Calculated properties

Mg2Pb3GeSn2Se8 [#12] by r²SCAN -> formation energy per atom -0.7 eV/atom